Simulation summary

Task: estimate the PBE0 result for a Be-on-Ga substitution next to a Be-on-Ga substitution in β-gallium sesquioxide (space group C2/m) (remark: the host may rearrange around Be_Ga–Be_Ga(+1)).
Answer: binding energy (positive if they attract) (Be_Ga(0) + Be_Ga(+1) → Be_Ga–Be_Ga(+1)) 0.39 eV

Q: What does HSE06 hybrid DFT give for In$_2$SnTe(101) surface (space group I$\bar{4}$2d) (a half-occupied layer of In termination above Sn, from the bulk band edges)?
A: The ionization energy is 4.5 eV.

Task: estimate the r2SCAN meta-GGA result for the (11-2) surface of LiGeTaO5 (space group C2/c) (ending in O over O and Li).
Answer: surface energy 1.0 J/m²

Task: estimate the r2SCAN meta-GGA result for half-Heusler DyPtSb(311) surface (Dy termination above Sb, from the bulk band edges) (remark: 4f levels left out).
Answer: electron affinity 2.4 eV